Computed values

r²SCAN run on ThCr2Si2-type SmIr2Si2 finished: CIELAB lightness L* = 73, colour parameter a* = 4, b* value = 2, CIELAB chroma = 5
r²SCAN run on Sr2CuGeSi2 (Fmmm, #69) finished: worst-axis resistivity scaling figure of merit ρ_0 × λ = 133 ×10⁻¹⁶ Ω m²
r²SCAN run on LaCuSnSe3 (Pnma) finished: average volume of lanthanum atoms by Bader partitioning = 22.2 Å3, average volume of copper atoms by Bader partitioning = 14.3 Å3, average volume of tin atoms by Bader partitioning = 24.3 Å3, average volume of selenium atoms by Bader partitioning = 29.9 Å3
r²SCAN run on Ce3NpO8 (R-3m) finished: V/N = 13.4 Å³/atom
r2SCAN+rVV10 run on Ra4RhCl4 (C2/m) finished: V/N = 35.5 Å³/atom
r2SCAN+rVV10 run on Hg3Ta2(SO4)F10 (Fdd2, #43) finished: average volume of mercury atoms by Bader partitioning = 25.8 Å3, average volume of tantalum atoms by Bader partitioning = 8.7 Å3, average volume of sulfur atoms by Bader partitioning = 3.4 Å3, average volume of oxygen atoms by Bader partitioning = 15.0 Å3, average volume of fluorine atoms by Bader partitioning = 15.3 Å3
r²SCAN run on CaMg2Cu4 (I4/mcm) (remark: elastically unstable) finished: density = 4.72 g cm⁻³
r²SCAN run on ZrBeGe (P6_3/mmc, #194) finished: ΔE_f = -0.71 eV per atom